HfRuTi2O8 (P2) (on the lattice of HfZrTi2O8) was studied in DFT (PBE), where its average nearest-neighbour interatomic distance equals 1.979 Å and its average of the 6 shortest interatomic distances from the Ru site equals 2.027 Å.
Within MACE-MPA-0+D3(BJ) (machine-learned potential), Cs₂RbI₃ (I4/mmm, tetragonal) is found to have a heat of formation of -1.8 eV per atom.
Pb2Rh (I4/mcm) was studied in revTPSS, where its density of states within about 0.2 eV of the Fermi energy equals 0.495 states/eV per atom.
Within MACE-MPA-0 (machine-learned potential), FePtNi (P3m1, trigonal) (-0.5% biaxial strain in the (0001) plane) is found to have a strain energy E_s of 0.772 meV/atom and a half-trace of the in-plane stress tensor (compression negative) of -1.893 GPa.
Within RPBE, GeSiCSn (Pmm2) (at 20 GPa) is found to have a cell volume per atom of 16 Å^3/atom.
Within PET-OMAD-S (machine-learned potential), YGa₂N₃ (P3̄m1, trigonal) is found to have a C44 of 80.33 GPa, a Poisson's ratio (Hill) of 0.316, a longitudinal sound velocity v_l (polycrystalline) of 6.487 km s⁻¹, a speed of sound (shear waves, polycrystal) of 3.364 km s⁻¹ and a θ_D from the mean sound velocity of 503.8 K.
Within DFT (PBE), Ge3C (P-4m2) (remark: without LO-TO splitting) is found to have an ω_max(Γ) of 529 cm^-1.
NbMoN₂ (P3̄m1, trigonal) was studied in DFT (PBE), where its cell volume per atom equals 10 Å^3/atom.